crystal	space group	system	method	result
Sc4FeAl3	Im-3m	-	r²SCAN, with independent particles	film extinction coefficient at 193 nm 1.99; refractive index n of the film at 193 nm 1.71
SrSnSiO5	C2/c	-	r2SCAN meta-GGA	heat of formation -2.74 eV per atom
Ga4Sb2S9	P-3c1	-	HSE06 hybrid DFT	theoretical band-gap energy 0.88 eV
MoF6 (100) surface	Pnma	-	r²SCAN+rVV10	surface energy σ 0.14 J/m^2
Sc2Si2O7	P21/c	temperature: 300, grain: 20, mass of: Sc, mass: 114.8	Boltzmann equation in r²SCAN, with Sc's mass set to 114.8	direction-averaged κ_L (20 nm grains, 300 K, r²SCAN phonon BTE, one element's mass changed) 2.64 W m⁻¹ K⁻¹
orthorhombic ZnSnN2 (100) surface	Pna21	-	r²SCAN+rVV10	surface energy σ 1.86 J/m^2
cuspidine-type Nd4Al2O9	-	-	r²SCAN+rVV10	modulus of elasticity in shear 62 GPa; tensile modulus 161 GPa
YMnGaO5	Pbam	-	HSE06 hybrid DFT	theoretical band-gap energy 3.77 eV
LaCuTe2	P3m1	-	r2SCAN meta-GGA	modulus of elasticity in shear 24 GPa; tensile modulus 61 GPa
γ-Ca2SiO4	-	-	Boltzmann equation in r²SCAN	off-diagonal share of the lattice thermal conductivity at 300 K from r2SCAN Boltzmann transport 5.75 %; ratio of largest to smallest principal lattice thermal conductivity at 300 K from the phonon Boltzmann equation at the r²SCAN level 1.70; lattice contribution to the thermal conductivity along the least conducting axis at 300 K, calculated by solving the BTE with the r²SCAN functional 5.24 W m⁻¹ K⁻¹; mean relative phonon linewidth at 300 K (BTE, r2SCAN) 1.45 %; κ_l,avg (300 K, phonon BTE, r2SCAN) 7.42 W m⁻¹ K⁻¹
Ru3Rh	P63/mmc	-	r2SCAN meta-GGA	crystal density 12.46 g/cm^3; E_compound − E_competing phases 12 meV/atom; cohesive energy (E_coh) 6.08 eV per atom; Fermi-level density of states 0.85 per eV per atom
Rh2Si	Pnma	-	r²SCAN+rVV10, from the optical spectrum	free-carrier plasma energy 3.22 eV
TlBa2FeO5	C2/c	(40-1) surface	r²SCAN+U	surface energy σ 0.86 J/m^2
In3SbTe3	Cm	carriers: electrons	HSE06 hybrid DFT	HSE06 minimum same-k energy spacing from the lowest conduction band to the next near the conduction band minimum (up to 5 eV) 0.46 eV
Tc2Al	I4/mmm	-	r2SCAN meta-GGA	mean atomic volume 13.9 Å³/atom
MgNb3N4	Cmmm	-	r2SCAN meta-GGA	magnetic moment per atom 0.00 μ_B/atom
Cu2CdGeSe3S	Cm	-	strained cells' levels (r²SCAN, without spin-orbit coupling)	hole deformation potential 1.9 eV
Cu2BeGeS4	I-4	temperature: 600, bands: hse06, carriers: electrons, doping: 19	AMSET without the carriers' screening of phonons (r²SCAN's bands fitted to HSE06's, with spin-orbit coupling)	AMSET electron drift mobility at T = 600 K 48 cm² V⁻¹ s⁻¹; AMSET electron mobility along the second-best axis at 600 K 51 cm² V⁻¹ s⁻¹; polar optical phonon (POP) fraction of intrinsic electron scattering at 600 K 86 %; 1/τ_POP (electrons, pure crystal, 600 K) 55.3 per ps; μ_n from AMSET at 600 K and 10¹⁹ electrons/cm³ 32 cm² V⁻¹ s⁻¹; electrical conductivity at an electron concentration of 10¹⁹ cm⁻³ and 600 K (AMSET) 52 S/cm
Cu2MnTe3	Imm2	-	r2SCAN meta-GGA	optical transmission window width above the lowest-energy plasmon 0.00 eV; width of the photon-energy interval showing hyperbolic behaviour 0.05 eV; chroma 13; CIE 1976 lightness (L*) 53; CIE a* -5; CIELAB b* -12
Hf2Ge	I4/mcm	-	G0W0@r²SCAN	hot-electron lifetime at 2 eV (G0W0) 8.9 fs; electron inelastic mean free path λ at 2 eV in the G0W0 approximation 3.6 nm; electron inelastic mean free path λ at 5 eV in the G0W0 approximation 0.7 nm; hot-hole lifetime at 2 eV (G0W0) 5.2 fs; inelastic scattering length of holes at 2 eV in the G0W0 approximation 2.2 nm
BaZn(CO3)F2	P63/m	-	r2SCAN meta-GGA	r2SCAN Boltzmann-transport lattice thermal conductivity κ_l along the best-conducting direction at 300 K 1.98 W m⁻¹ K⁻¹
MgHfO3	R-3	-	r²SCAN+rVV10	crystal density 7.33 g/cm^3; E_compound − E_competing phases 65 meV/atom; cohesive energy (E_coh) 6.87 eV per atom
Ba4BiAsO	I4mm	-	DD-r²SCANH with spin-orbit coupling	theoretical band-gap energy 0.99 eV
Ti8N2H	C2/m	-	r2SCAN meta-GGA	crystal density 4.72 g/cm^3; E_compound − E_competing phases 50 meV/atom; cohesive energy (E_coh) 5.30 eV per atom; Fermi-level density of states 0.65 per eV per atom